DFT results

crystal, symmetry, method, HSE06 migration energy for vacancy-mediated Mg diffusion along the most favorable pathway [eV]
MgLi2Cl4, "Cmmm, no. 65", "a search for hops corrected in HSE06 (with a learned potential, which alone relaxed some or all structures)", 1.02